Ag12In6Sn in R-3, Sn_Ag^0 center (10-fold site), 38-atom host supercell, chemical potentials taken from the elemental phases by SOGGA (remark: doubtful: it includes the strain energy of another functional's geometry) -> defect formation energy -0.2 eV
TaReSi in P31m, Va_Si^0 center (9-fold site), 27-atom host supercell, chemical potentials taken from the elemental phases by vdW-DF3-opt2 -> defect formation energy 1.5 eV